DFT results

layered hexagonal aluminium nitride, germanium on the aluminum site (GeAl), 1 of 16 replaced | PET-MAD-S 1.6 (machine-learned potential) | substitutional energy 3.7 eV
rhombohedral TiMoC2 (space group R-3m), nitrogen on the carbon site (NC), 1 of 14 replaced | r2SCAN | substitutional energy -1.3 eV
3C-carborundum, nitrogen on the carbon site (NC), 1 of 16 replaced | MACE-MPA-0+D3(BJ) (machine-learned potential) | substitutional energy -1.3 eV
monoclinic K2Mg2SbAs (space group C2/c), selenium on the arsenic site (SeAs), 1 of 4 replaced | MACE-MPA-0 (machine-learned potential) | substitutional energy -1.0 eV
Si2CGe (space group P-4m2), As substituting for Ge, 1 in 8 | LDA (remark: doubtful: it includes the strain energy of another functional's geometry) | substitutional energy 0.1 eV
rocksalt stannous telluride (space group Fm-3m), indium on the tin site (InSn), 1 of 16 replaced | PBEsol (remark: doubtful) | substitutional energy -0.1 eV
orthorhombic Cd3ZnSeS3 (space group Pmm2), nitrogen on the sulfur site (NS) (next to 3 Cd and 1 Zn), 1 of 12 replaced | PET-MAD-S 1.6 (machine-learned potential) | substitutional energy 3.4 eV
Sn2Si4C5Ge (space group Cm), B substituting for Si (site 1 of 4), 1 in 12 | r2SCAN+SOC (remark: doubtful: it includes the strain energy of another functional's geometry) | substitutional energy 0.6 eV
trigonal Cd2Zn2S3Se (space group P3m1), bromine on the sulfur site (BrS) (site 2 of 3), 1 of 12 replaced | AM05 (remark: doubtful: it includes the strain energy of another functional's geometry) | substitutional energy 1.1 eV
orthorhombic InGaAlSb3 (space group Pmm2), selenium on the antimony site (SeSb) (site 4 of 6), 1 of 12 replaced | MACE-MPA-0 (machine-learned potential) | substitutional energy -0.4 eV
rhombohedral Zn7S4Se2Te (space group R3m), indium on the zinc site (InZn) (site 5 of 7), 1 of 21 replaced | r2SCAN+D4 | substitutional energy 1.9 eV
monoclinic Hg2Zn3S5 (space group Cm), arsenic on the sulfur site (AsS) (site 2 of 5), 1 of 15 replaced | PBEsol (remark: doubtful: it relaxed to a cell whose proportions differ from the given one's by over 8%) | substitutional energy 2.3 eV
cubic Mn6Ni16P7 (space group Fm-3m), carbon on the phosphorus site (CP) (site 1 of 2), 1 of 7 replaced | SevenNet-0 (machine-learned potential) | substitutional energy 3.1 eV
orthorhombic BF4Rb (space group Cmcm), Zn atom occupying a B lattice site, 1 out of 6 | PBE+D3 (remark: doubtful: it includes the strain energy of another functional's geometry) | substitutional energy 5.8 eV
trigonal InAl2N3 (space group P3m1), silicon on the aluminum site (SiAl) (site 2 of 4), 1 of 12 replaced | r2SCAN+D4 (remark: doubtful: it includes the strain energy of another functional's geometry) | substitutional energy 1.9 eV
trigonal MoSnSi (space group P3_212), bismuth on the tin site (BiSn), 1 of 9 replaced | r2SCAN | substitutional energy 1.9 eV